Cu2MgS3SeSi (Cm), valence-band holes
functional: r2SCAN + SOC
Seebeck coefficient α for a doping density of 1e+18/cm³ at 300 K: 603 μV/K
Seebeck coefficient α for a doping density of 1e+19/cm³ at 300 K: 406 μV/K
Seebeck coefficient α for a doping density of 1e+20/cm³ at 300 K: 225 μV/K
Seebeck coefficient α for a doping density of 1e+21/cm³ at 300 K: 112 μV/K